Simulation summary

LaTiO3 (R-3c), neutral He interstitial, 30-atom cell, from the pure elements by HSE06 (remark: doubtful: it includes the strain energy of another functional's geometry) → formation energy 2.1 eV
Au6CuIn2 (P42/mnm), (001) surface, 6.0 Å film by HISS (remark: doubtful) → mean density of states in a window of roughly ±0.2 eV centred on E$_{F}$ 0.292 states/eV per atom
(1 0 0) SrZn$_{2}$Sn$_{2}$ surface (P2$_{1}$/m, #11), 4.7 Å thick by rev-vdW-DF2 → mean density of states in a window of roughly ±0.2 eV centred on E$_{F}$ 0.491 states/eV per atom
CrRu$_{2}$Zn (P4/mmm, #123) by HSE06 → mean density of states in a window of roughly ±0.4 eV centred on E$_{F}$ 0.421 states/eV per atom
SnGe$_{4}$ (Cm, #8), $\mathrm{Bi_{Sn}}$ defect (site 1 of 2), 1 in every 6 substituted by WC → mean density of states in a window of roughly ±0.4 eV centred on E$_{F}$ 0.151 states/eV per atom
Pd$_{3}$Au$_{2}$AgSn$_{6}$ (C2/m, #12), $\mathrm{Ga_{Sn}}$ defect (next to 2 Ag, 1 Au and 3 Pd), 1 in every 18 substituted by r2SCAN → mean density of states in a window of roughly ±0.4 eV centred on E$_{F}$ 0.334 states/eV per atom
Nb2Se (C2/m), (100) surface, 6.9 Å film by r2SCAN → mean nearest-neighbour (NN) spacing 2.686 Å, film thickness (nucleus to nucleus) 4.908 Å, minimum interatomic distance 2.634 Å
SrMgZn2F8 (Cmmm) by WC → electron band mass 0.50 m_0
BaAu$_{2}$AlSn (P4/nmm, #129), neutral $\mathrm{v_{Sn}}$ defect, cell size N$_{atoms}$ = 30 by HSEsol → mean density of states in a window of roughly ±0.4 eV centred on E$_{F}$ 0.397 states/eV per atom
PdCu$_{5}$Zn$_{6}$ (Cmmm, #65), neutral $\mathrm{C_{i}}$ defect, 36-atom cell, chemical potentials of the pure elements by HSE06 (remark: doubtful: it includes the strain energy of another functional's geometry) → formation energy 3.4 eV
ScTiPd2 (P4/mmm), (110) surface, 4.5 Å film by r2SCAN → vacuum work function 3.7 eV
Ga6PAs5 (P-4m2) by r2SCAN → calculated largest spacing between adjacent energy levels near the Fermi level 1.141 eV, calculated occupied-unoccupied gap 1.141 eV
(1 0 1) AgCuGa$_{4}$ surface (P4/mmm, #123), 3.4 Å thick by EV93 (remark: doubtful) → mean density of states in a window of roughly ±0.2 eV centred on E$_{F}$ 0.453 states/eV per atom
MgTiF6 (R-3), Bi substituting for Mg, 1 in 4 by r2SCAN+D3(BJ)-ATM → total magnetization of the cell 1 Bohr magnetons, maximum site-projected spin moment 0.269 Bohr magnetons
(1 0 0) Hg$_{3}$ZnSe$_{4}$ surface (I$\bar{4}$2m, #121), 15.0 Å thick by N12-SX → ionisation energy 6.4 eV
CaCo$_{6}$Sb$_{4}$ (P$\bar{6}$m2, #187) by r2SCAN → length of lattice vector a 7.189 Å, unit-cell edge length c 4.039 Å